DFT results

Si2S3 [R-3] / r²SCAN+rVV10 / cell volume per atom: 20.3 Å³/atom
HfNi4P2 [P42/mnm] / DFT (PBE) / cell volume per atom: 12.2 Å³/atom